Computed values

RhF + O⁺ + 2e⁻ channel in the electron ionization of gas-phase RhOF / r2SCAN-D4//ωB97X-D3(BJ) (remark: not checked against measurements; an electronic state is unsure) / minimum energy thermochemically required for the reaction at 0 K 18.22 eV
gas-phase dissociative electron attachment e⁻ + ZrF3(NMe2) → ZrF3⁻ + NMe2 / PBE0-D3(BJ)//ωB97X-D3(BJ) (remark: not checked against measurements) / minimum energy thermochemically required for the reaction at 0 K 2.86 eV
gas-phase ion-pair dissociation e⁻ + MnO₂F → MnOF⁺ + O⁻ + e⁻ / B2GP-PLYP-D3(BJ)//ωB97X-D3(BJ) (remark: not checked against measurements; a ground state's spin is unsure; spin-contaminated) / minimum energy thermochemically required for the reaction at 0 K 13.30 eV
the gas-phase dissociative electron attachment e⁻ + MoF(NH2) → Mo(NH2)⁻ + F / B2GP-PLYP-D3(BJ)//ωB97X-D3(BJ) (remark: not checked against measurements) / minimum energy thermochemically required for the reaction at 0 K 5.10 eV
electron-impact dissociative attachment of SeO₂ gas forming SeO and O⁻ / PBE0-D3(BJ)//ωB97X-D3(BJ) (remark: not checked against measurements) / minimum energy thermochemically required for the reaction at 0 K 2.53 eV
gas-phase dissociative ionization e⁻ + Te(NH2)(NEtMe) → Te(NH2) + NEtMe⁺ (rearranged) + 2 e⁻ / PBE0-D3(BJ)//ωB97X-D3(BJ) (remark: not checked against measurements) / minimum energy thermochemically required for the reaction at 0 K 7.02 eV
gas-phase dissociative electron attachment e⁻ + TiMeF2 → TiMeF⁻ + F / PBE0-D3(BJ)//ωB97X-D3(BJ) (remark: not checked against measurements) / minimum energy thermochemically required for the reaction at 0 K 5.68 eV
gas-phase dissociative electron attachment e⁻ + HfF4(NMe3) → HfF4⁻ + NMe3 / PBE0-D3(BJ)//ωB97X-D3(BJ) (remark: not checked against measurements) / minimum energy thermochemically required for the reaction at 0 K 0.73 eV
the gas-phase dissociative electron attachment e⁻ + Zr(OtBu)3 → Zr(OtBu)2⁻ + OtBu / PBE0-D3(BJ)//ωB97X-D3(BJ) (remark: not checked against measurements) / minimum energy thermochemically required for the reaction at 0 K 4.59 eV
gas-phase ion-pair dissociation e⁻ + AsOBr₂ → AsBr₂⁺ + O⁻ + e⁻ / PBE0-D3(BJ)//ωB97X-D3(BJ) (remark: not checked against measurements) / minimum energy thermochemically required for the reaction at 0 K 10.34 eV
the gas-phase dissociative electron attachment e⁻ + SnCpCl3 → SnCl3⁻ + Cp / ωB97M-V//ωB97X-D3(BJ) (remark: not checked against measurements) / minimum energy thermochemically required for the reaction at 0 K -1.89 eV
gas-phase DEA channel MoH(CO)₃ + e⁻ → MoH(CO)₂⁻ + CO / r2SCAN-D4//ωB97X-D3(BJ) (remark: not checked against measurements; a ground state's spin is unsure) / minimum energy thermochemically required for the reaction at 0 K 0.11 eV
the gas-phase ion-pair formation e⁻ + TeCl(NCO) → Te(NCO)⁺ + Cl⁻ + e⁻ / CCSD(T)//ωB97X-D3(BJ) (remark: not checked against measurements) / minimum energy thermochemically required for the reaction at 0 K 7.75 eV
the gas-phase dissociative electron attachment e⁻ + GeCl2(OMe) → GeCl2 + OCH3⁻ / ωB97M-V//ωB97X-D3(BJ) (remark: not checked against measurements) / minimum energy thermochemically required for the reaction at 0 K 0.12 eV
gas-phase dissociative ionization e⁻ + P(tBu)Cl2 → PCl2⁺ + tBu + 2 e⁻ / CCSD(T)//ωB97X-D3(BJ) (remark: not checked against measurements) / minimum energy thermochemically required for the reaction at 0 K 11.44 eV
CI + Cl⁺ + 2e⁻ channel in the electron ionization of gas-phase CClI / PBE0-D3(BJ)//ωB97X-D3(BJ) / minimum energy thermochemically required for the reaction at 0 K 16.42 eV